Simulation summary

* SiSH2 [Cm, No. 8]: r²SCAN+rVV10 volume 17.7 Å³ per atom
* fluorite-type CoSi2 [Fm-3m, No. 225]: HSE03 calculated bandgap 0.00 eV
* Li2InCl3 [Immm, No. 71]: GGA-PBEsol formation enthalpy -1.49 eV per atom
* Be3ZnSe4 [Amm2, No. 38]: PET-OMat-S (machine-learned potential) volume 18.9 Å³ per atom